Within r²SCAN, diffusion of the pair of substitutional Mo and a vacancy on Al sites along the Σ5 (310)[001] symmetric tilt grain boundary in L12 Al3Sc (remark: not checked against measurements) is found to have a segregation energy from the same defect in bulk Al3Sc (negative if bound) of -2.63 eV.